First-principles data

With r2SCAN+rVV10, we obtain for the ligand transfer F* + AlCl(CH3)2 → Cl* + AlF(CH3)2, which hands Cl to a top Si atom (originally bonded to 3 O and 1 F) on α-cristobalite SiO2(101) with 4.9 F per nm² (1.63 nm² cell) a bond distance of the new Cl–Si bond in the final state of 2.01 Å.